{"formula": "tetragonal ZnLa2BaS5", "sg": "I4/mcm, #140", "case": "(112) surface", "xc": "r2SCAN+rVV10", "remark": "may be polar", "surface energy [J/m2]": 1.0}